Computed values

When TaTlCs$_2$Se$_4$ [I$\bar{4}$2m] is calculated with r2SCAN (remark: without LO-TO splitting), the highest-frequency Γ mode without LO–TO splitting is 274 cm⁻¹.

When Al$_2$GaP$_3$ [I$\bar{4}$m2] (biaxially strained by -1% in the (001) plane) is calculated with PBEsol, the mean atomic volume is 20.1 Å³ per atom.

We ran r2SCAN on W2Ru3Al [P4/mmm] and found that its ρ$_{calc}$ is 13.55 g/cm3, its average distance from each atom to its closest neighbor is 2.635 Å, its a-axis length is 2.903 Å, its cell parameter along the c axis is 10.15 Å and its mean bond length between the W site and its 14 nearest neighbours is 2.864 Å.

We ran MGGAC on Be3HgS3Se [P3m1] and found that its directionally averaged hole effective mass (harmonic mean) is 0.763 m_0.

We ran PBEsol on LiThNS [R-3m] (on the lattice of LiThNSe) and found that its min. optical phonon freq. at Γ (imag. as negative) is 89.01 cm⁻¹, its orientationally averaged electronic relative permittivity ε$_r$,∞ is 6.242, its long-wavelength index of refraction (isotropic average) is 2.498 and its optical anisotropy Δn (n$_e$ − n$_o$) is -0.103.

We ran PBEsol on AgScO$_2$ [P6$_3$/mmc] (+1% biaxial (0001) strain at constant perpendicular cell length) and found that its directionally averaged hole effective mass (harmonic mean) is 1.697 m_0, its total energy per atom referenced to zero strain is 2.013 meV atom⁻¹ and its half-trace of the in-plane stress tensor (compression negative) is 2.698 GPa.

When MgPb2SnS4 [C2/m] (on the lattice of MgPb2SnSe4) is calculated with PBEsol, the average distance from each atom to its closest neighbor is 2.770 Å and the mean bond length between the S site and its 6 nearest neighbours is 2.967 Å.

We ran rev-vdW-DF2 on PtTeBr$_2$ [P2$_1$/m] and found that its E$_f$ is -0.47 eV atom⁻¹.

When PtSiO$_3$ [C2/m] is calculated with rVV10, the computed energy gap is 0.96 eV.

When CoCu$_2$ [P$\bar{3}$m1] is calculated with LDA, the E$_f$ is 0.22 eV atom⁻¹.

When Al$_2$NiPt [I$\bar{4}$m2] is calculated with PBEsol (remark: without LO-TO splitting), the highest-frequency Γ mode without LO–TO splitting is 375 cm⁻¹.

We ran PBEsol on Al$_4$SbAs$_3$ [P$\bar{4}$3m] and found that its mean atomic volume is 24.3 Å³ per atom.

When CdZnAg$_2$ [I$\bar{4}$m2] is calculated with PBEsol, the D(E) averaged from about 0.2 eV below to about 0.2 eV above E$_F$ is 0.241 states/eV per atom, the ⟨v$_F$⟩ is 12.57 10⁵ m/s, the elastic stiffness coefficient c$_{11}$ is 115.0 GPa, the elastic stiffness coefficient c$_{12}$ is 116.7 GPa, the elastic stiffness coefficient c$_{13}$ is 82.10 GPa and the elastic stiffness coefficient c$_{33}$ is 130.3 GPa.

When AgPt$_4$ [I4/m] is calculated with MACE-MPA-0 (machine-learned potential), the min. optical phonon freq. at Γ (imag. as negative) is 83.32 cm⁻¹.

We ran HSE06 on RhK$_2$O$_2$F [P$\bar{3}$m1] and found that its m$_e$* is 2.59 m_0.

We ran r2SCAN on Al$_4$NbTa$_3$ [Pm] and found that its E$_f$ is -0.25 eV atom⁻¹.

When K6Au4BrCl [I4/mmm] is calculated with BEEF-vdW, the m$_e$* is 0.35 m_0.

When LiNaK$_2$Se$_2$ [P$\bar{4}$m2] is calculated with r²SCAN+D4, the computed energy gap is 2.93 eV.

We ran BEEF-vdW on PbGeO$_4$ [P2$_1$/c] (remark: doubtful: the cell and its end members may not have kept one structure) and found that its energy of mixing ΔE$_{mix}$ (reference states: PbO$_2$ and GeO$_2$, both in space group Pa$\bar{3}$) is -0.650 meV atom⁻¹.

We ran OFR2 on Ag2Zn2TeO6 [C2/m] and found that its computed lowest direct bandgap is 0.762 eV.

When Ga$_2$ZnGeN$_4$ [I$\bar{4}$2m] is calculated with r2SCAN, the E$_f$ is -0.49 eV atom⁻¹.

When Ag$_4$CaSb$_2$ [R$\bar{3}$m] is calculated with r2SCAN, the mean atomic volume is 22.4 Å³ per atom.

When Bi$_2$Zn$_4$IBr [I$\bar{4}$] is calculated with LDA (remark: doubtful: the gap is so narrow that the bands may be crossed or inverted), the computed lowest direct bandgap is 0.038 eV.

We ran optB88-vdW on strontium peroxide [Immm] and found that its min. optical phonon freq. at Γ (imag. as negative) is 189.5 cm⁻¹.

We ran PET-OMAD-S (machine-learned potential) on Ga$_5$As$_4$Sb [R3m] and found that its Hill-averaged shear modulus G$_H$ is 34.80 GPa, its polycrystalline Young's modulus (Hill) is 87.00 GPa, its elastic stiffness coefficient c$_{11}$ is 109.7 GPa, its elastic stiffness coefficient c$_{12}$ is 33.79 GPa, its elastic stiffness coefficient c$_{13}$ is 28.56 GPa and its elastic stiffness coefficient c$_{33}$ is 121.3 GPa.

We ran HSE06 on Ca5NbO6 [C2/m] and found that its mean atomic volume is 13.1 Å³ per atom.

We ran M06 on B$_2$ClBr$_5$ [Pm] (at 4 gigapascals) and found that its computed lowest direct bandgap is 5.502 eV.

We ran r2SCAN on AlBP2 [R3m] (+1% uniaxial strain along [0001]) and found that its a-axis length is 3.519 Å, its cell parameter along the c axis is 18.01 Å, its ρ$_{calc}$ is 2.573 g/cm3, its average distance from each atom to its closest neighbor is 2.090 Å, its min. Al–1NN distance is 2.266 Å and its distance from aluminum to the furthest atom in its first coordination sphere is 2.388 Å.

When GaInSc$_2$N$_4$ [Pm] is calculated with PBE0, the computed energy gap is 3.46 eV.

We ran HISS on PbLi$_2$GeS$_3$Se [Cm] (+2% biaxial (010) strain at constant perpendicular cell length) and found that its computed energy gap is 3.04 eV.

When RhRuZrSc [F$\bar{4}$3m] is calculated with MACE-MPA-0 (machine-learned potential), the K$_0$ is 157 GPa.

When WReS3Te [P3m1] (+1.12% shear strain between [0001] and [1-100]) is calculated with r²SCAN+D3(BJ), the D(E) averaged from about 0.2 eV below to about 0.2 eV above E$_F$ is 0.382 states/eV per atom, the total energy per atom referenced to zero strain is 0.107 meV atom⁻¹ and the shear stress is 0.158 GPa.